Calculations on NaAgTaSbO₆ in R3, no. 146 with PBE yield an alloy formation enthalpy from the R3̄ parent compounds Ag₂TaSbO₆ and Na₂TaSbO₆ of 0.686 meV/atom.